* tetragonal RuCu4Al10 (space group I4/mmm), tin substitutional on aluminum (Sn_Al) (site 1 of 3), substituted fraction x = 1/20: GGA-PBEsol energy of substitution 0.40 eV
* Fe3Pt2 (space group I4/mmm), (001) surface, 9.2 Å film: PBEsol+DMFT largest local d moment surviving at long times in the paramagnet 2.920 μB, largest instantaneous d-shell moment m_inst 3.008 μB
* tetragonal FeCoPt2(1 0 0) surface (space group I4/mmm), film thickness 9.4 Å: GGA-PBEsol near-Fermi-level density of states (DOS, window half-width ≈ 0.2 eV) 0.926 states/eV per atom, spin polarization around the Fermi energy -59.69 %, largest atomic spin magnetic moment 3.193 μB
* monoclinic SnGe2Si13 (space group Cm), neutral germanium-on-silicon antisite (Ge_Si) (site 3 of 9), cell size N_atoms = 32: r²SCAN average outward displacement of the defect's nearest neighbors 0.030 angstrom, maximum displacement of a host atom from its unrelaxed position 0.038 angstrom
* orthorhombic HPN2 (space group P212121), neutral vacancy on the nitrogen sublattice (V_N) (2-fold site), supercell size: 32 atoms, reference: pure elements: DFT-LDA (remark: doubtful: it includes the strain energy of another functional's geometry) energy of formation 3.71 eV
* B2 VRu (space group Pm-3m), gold substitutional on vanadium (Au_V), substituted fraction x = 1/16: r²SCAN unit cell dimension a 2.999 angstrom, mean distance between the dopant and its 8 nearest neighbours 2.740 angstrom, volumetric strain based on volume per atom 1.259 %
* hexagonal ZrIr3B4 (space group P63/m), hafnium substitutional on zirconium (Hf_Zr), 25% Hf doping: HSE near-Fermi-level density of states (DOS, window half-width ≈ 0.4 eV) 0.205 states/eV per atom
* PdGa3 (space group Cmcm), (100) surface, 6.8 Å film: HSE (remark: doubtful: it includes the strain energy of another functional's geometry) surface energy 0.88 J/m²